Calculated properties

According to r2SCAN, Ti2V3Si4 (space group P21/c) has a formation energy of -0.75 eV/atom.